Calculations on a silver dopant on an iridium site (Ag_Ir) (site 5 of 5) in orthorhombic Nb5Ir7 (Pmm2, No. 25) (sublattice concentration 1/14) with MACE-MPA-0 (machine-learned potential) yield a substitutional energy of 1.69 eV.
With SG4, we obtain for tetragonal BaYTe2H (P4/mmm, No. 123) a calculated energy band gap of 0.69 eV.
With BEEF-vdW, we obtain for a tin dopant on a niobium site (Sn_Nb) in A15 Nb3Si (Pm-3n, No. 223) (sublattice concentration 1/24) (remark: doubtful: it includes the strain energy of another functional's geometry) a substitutional energy of 0.65 eV.
With PBEsol, we obtain for a tungsten dopant on a cerium site (W_Ce) in ceria (cerium dioxide) (sublattice concentration 1/16) a total spin magnetic moment of the cell of 2 μB.